Q: What does HSE give for rhombohedral Cd3HgS4 (R3m)?
A: The calculated band-gap energy is 1.49 eV.